Computed values

* film of tetragonal titanium aluminide (101) on orthorhombic molybdenum trioxide (100): r2SCAN+rVV10 (remark: this method failed a lab check: work of separation) work of separation W_sep 3.44 J/m²
* Mg2Ti2Cu2O in I4/mmm, #139: r2SCAN meta-GGA E_form -0.7 eV atom⁻¹
* coesite (SiO2) in C2/c, #15: r2SCAN meta-GGA density 2.90 g/cc, E_compound − E_competing phases 14 meV atom⁻¹, E_coh 6.46 eV atom⁻¹ [lab value: density 2270 kg/m³ (α tridymite), cohesive energy 1853.9 kJ/mol (coesite, 298 K, enthalpy of atomisation from thermochemical data)]
* film of rutile iridium oxide (110) on fcc platinum(100): r2SCAN+rVV10 work of separation W_sep 2.40 J/m², shortest distance across the interface 1.99 Å, work function of IrO2 minus that of Pt 0.186 eV
* 1L platinum ditelluride/rhenium(0001): r2SCAN+rVV10 unrelaxed work of separation W_sep 1.71 J/m², interfacial separation d_int 2.55 Å, WF of the contact 5.12 eV, change in E_vac after adding the 2D layer -0.486 eV
* LiCuMg3S4 in R3m: DD-r2SCANH with spin-orbit coupling calculated E_gap 3.5 eV
* film of bcc lithium(110) on hexagonal aluminum nitride (11-20), coincidence cell 2: r2SCAN+rVV10 shortest distance across the interface 1.92 Å, interface dipole potential step ΔV -0.423 eV
* Fm-3m Cu(110) on R-3c Al2O3(01-12): r2SCAN+rVV10 with HSE06 band edges (remark: this method failed a lab check: a barrier's change between two metals on one substrate) φBn 3.69 eV, φBp 4.51 eV [lab value: Cu on Al2O3 (amorphous): Schottky barrier for electrons 3.6 eV (ALD film on (100) Si, not crystallized, internal photoemission)]